DFT results

With LAK on r²SCAN geometries, we obtain for the 36 In atoms in a-InGaO (In:Ga = 1:1) (no defects, quench #1) (remark: such values missed their lab check, which had only other elements; a learned potential made the glass) a mean size of the quadrupole coupling C_Q of ¹¹⁵In (over all) of 212 MHz, a mean size of the quadrupole coupling C_Q of ¹¹⁵In (over the 13 bonded to 5 O) of 231 MHz and a mean size of the quadrupole coupling C_Q of ¹¹⁵In (over the 20 bonded to 6 O) of 197 MHz. With r²SCAN with semicore states, we obtain for the 48 In atoms in a-InGaO (In:Ga = 2:1) (no defects, quench #1) (remark: such values missed their lab check, which had only other elements; a learned potential made the glass) a mean size of the quadrupole coupling C_Q of ¹¹⁵In (over all) of 213 MHz, a mean size of the quadrupole coupling C_Q of ¹¹⁵In (over the 18 bonded to 5 O) of 225 MHz and a mean size of the quadrupole coupling C_Q of ¹¹⁵In (over the 27 bonded to 6 O) of 205 MHz. With r²SCAN with semicore states, we obtain for the 28 In atoms in amorphous In-Ga-Zn oxide (In:Ga:Zn = 2:2:1) (defect-free, quenched sample 8) (remark: such values missed their lab check, which had only other elements; a learned potential made the glass) a mean size of the quadrupole coupling C_Q of ¹¹⁵In (over all) of 220 MHz, a mean size of the quadrupole coupling C_Q of ¹¹⁵In (over the 10 bonded to 5 O) of 222 MHz and a mean size of the quadrupole coupling C_Q of ¹¹⁵In (over the 17 bonded to 6 O) of 211 MHz. Calculations on the 36 In atoms in amorphous In-Ga-Zn-O (In:Ga:Zn = 2:1:1) (no defects, quench #2) with r2SCAN (remark: such values missed their lab check, which had only other elements; a learned potential made the glass) yield a mean size of the quadrupole coupling C_Q of ¹¹⁵In (over all) of 195 MHz, a mean size of the quadrupole coupling C_Q of ¹¹⁵In (over the 16 bonded to 5 O) of 205 MHz and a mean size of the quadrupole coupling C_Q of ¹¹⁵In (over the 18 bonded to 6 O) of 183 MHz. Calculations on the 60 In atoms in amorphous In-Ga-Zn-O (In:Ga:Zn = 10:1:1) (no defects, quench #4) with r²SCAN with semicore states (remark: such values missed their lab check, which had only other elements; a learned potential made the glass) yield a mean size of the quadrupole coupling C_Q of ¹¹⁵In (over all) of 218 MHz, a mean size of the quadrupole coupling C_Q of ¹¹⁵In (over the 28 bonded to 5 O) of 237 MHz and a mean size of the quadrupole coupling C_Q of ¹¹⁵In (over the 29 bonded to 6 O) of 200 MHz. With r2SCAN, we obtain for the 30 In atoms in amorphous In-Ga-Zn-O (In:Ga:Zn = 5:1:6) (no defects, quench #3) (remark: such values missed their lab check, which had only other elements; a learned potential made the glass) a mean size of the quadrupole coupling C_Q of ¹¹⁵In (over all) of 220 MHz, a mean size of the quadrupole coupling C_Q of ¹¹⁵In (over the 3 bonded to 4 O) of 376 MHz, a mean size of the quadrupole coupling C_Q of ¹¹⁵In (over the 13 bonded to 5 O) of 211 MHz and a mean size of the quadrupole coupling C_Q of ¹¹⁵In (over the 14 bonded to 6 O) of 195 MHz. Calculations on the 36 In atoms in a-InZnO (In:Zn = 1:1) (no defects, quench #2) with LAK on r²SCAN geometries (remark: such values missed their lab check, which had only other elements; a learned potential made the glass) yield a mean size of the quadrupole coupling C_Q of ¹¹⁵In (over all) of 203 MHz, a mean size of the quadrupole coupling C_Q of ¹¹⁵In (over the 17 bonded to 5 O) of 215 MHz and a mean size of the quadrupole coupling C_Q of ¹¹⁵In (over the 17 bonded to 6 O) of 184 MHz. Calculations on the 12 In atoms in amorphous In-Zn oxide (In:Zn = 1:5) (defect-free, quenched sample 2) with r2SCAN (remark: such values missed their lab check, which had only other elements; a learned potential made the glass) yield a mean size of the quadrupole coupling C_Q of ¹¹⁵In (over all) of 143 MHz, a mean size of the quadrupole coupling C_Q of ¹¹⁵In (over the 8 bonded to 5 O) of 151 MHz and a mean size of the quadrupole coupling C_Q of ¹¹⁵In (over the 4 bonded to 6 O) of 127 MHz. Calculations on the 18 In atoms in a-InZnO (In:Zn = 1:3) (no defects, quench #2) with LAK on r²SCAN geometries (remark: such values missed their lab check, which had only other elements; a learned potential made the glass) yield a mean size of the quadrupole coupling C_Q of ¹¹⁵In (over all) of 189 MHz, a mean size of the quadrupole coupling C_Q of ¹¹⁵In (over the 10 bonded to 5 O) of 211 MHz and a mean size of the quadrupole coupling C_Q of ¹¹⁵In (over the 8 bonded to 6 O) of 162 MHz. With LAK on r²SCAN geometries, we obtain for the 24 In atoms in low-density amorphous InGaZnO4 (5.53 g/cm³) (no defects, quench #5) (remark: such values missed their lab check, which had only other elements; a learned potential made the glass) a mean size of the quadrupole coupling C_Q of ¹¹⁵In (over all) of 200 MHz, a mean size of the quadrupole coupling C_Q of ¹¹⁵In (over the 12 bonded to 5 O) of 218 MHz and a mean size of the quadrupole coupling C_Q of ¹¹⁵In (over the 11 bonded to 6 O) of 173 MHz. With r²SCAN with semicore states, we obtain for the 12 In atoms in amorphous In-Ga oxide (In:Ga = 1:5) (defect-free, quenched sample 2) (remark: such values missed their lab check, which had only other elements; a learned potential made the glass) a mean size of the quadrupole coupling C_Q of ¹¹⁵In (over all) of 253 MHz, a mean size of the quadrupole coupling C_Q of ¹¹⁵In (over the 3 bonded to 5 O) of 254 MHz and a mean size of the quadrupole coupling C_Q of ¹¹⁵In (over the 9 bonded to 6 O) of 253 MHz. Calculations on the 12 In atoms in amorphous In-Ga-Zn-O (In:Ga:Zn = 1:3:2) (no defects, quench #2) with r²SCAN with semicore states (remark: such values missed their lab check, which had only other elements; a learned potential made the glass) yield a mean size of the quadrupole coupling C_Q of ¹¹⁵In (over all) of 228 MHz, a mean size of the quadrupole coupling C_Q of ¹¹⁵In (over the 6 bonded to 5 O) of 247 MHz and a mean size of the quadrupole coupling C_Q of ¹¹⁵In (over the 6 bonded to 6 O) of 210 MHz.